Calculated properties

Compound  Symmetry  Functional  m* of holes parallel to the (001) plane [m0]  m_h* along c [m0]
BaSrBr2F2  No. 99  r2SCAN  2.9  8.7